formula, space group, theory, calculated lowest direct G₀W₀ quasiparticle gap including SOC [eV], calculated G₀W₀+SOC gap difference E_g(direct) − E_g(fundamental) [eV]
tetragonal B4As3P, "I-42m, No. 121", G0W0 from r²SCAN (with r²SCAN's spin-orbit coupling added), 2.18, 0.21